DFT results

Formula & Space group & System & Method & Result \\
\hline
Ba₃Mn₄Hg₂As₄ & #12 & - & DFT (r2SCAN) & max. atomic moment 3.92 μ_B; net magnetization 0.00 T; absolute value of the spin polarization at E_F 0.00 %; energy advantage of parallel spin alignment over the best alternative arrangement -375 meV per magnetic atom \\
Zr2TiN4 & C2/m & - & DFT (r2SCAN) & calculated electronic band gap 1.27 eV \\
MgW₂O₆ & #15 & - & r²SCAN+U & shear modulus 110 GPa; Young's modulus (Y) 279 GPa \\
Al3NTe3 & P63/m & - & r²SCAN+rVV10 & net spin moment 0.00 μB per atom \\
LaFe₂Ge₂ & #139 & - & DFT (PBEsol) & ρ 7.89 g/cm^3; formation energy with respect to competing phases -9 meV atom⁻¹; total DOS at the Fermi energy 0.71 per eV per atom \\
Nb2Mn3Be & P63/mmc & (10-12) surface & DFT (r2SCAN) & work function 3.97 eV \\
LaTiN₂ & #129 & double counting: following, kelvin: 600 & PBEsol+DMFT at 600 K, paramagnetic & band gap of the paramagnetic state from DMFT 0.0 eV; DMFT mass renormalization 1.00; Sommerfeld coefficient γ per formula unit from DMFT 2.8 mJ/(mol K²); largest screened local moment along one axis from paramagnetic DMFT 0.10 μ_B; largest single-axis instantaneous local moment from dynamical mean-field theory 1.35 μ_B \\
GaC₃N₅ & #6 & - & r²SCAN+rVV10 & volume per atom 13.8 Å^3/atom \\
Ca₂Au₂O₃ & #72 & - & DFT (r2SCAN) & ΔE_f -1.85 eV/atom \\
Fe3Ir8Ge & P-62m & - & DFT (r2SCAN) & volume per atom 13.8 Å^3/atom \\
Ti₅Sn₂Si & #140 & - & DFT (r2SCAN) & ΔE_f -0.56 eV/atom \\
Ga2SiS5 & P-1 & - & r²SCAN+rVV10 & volume per atom 26.2 Å^3/atom \\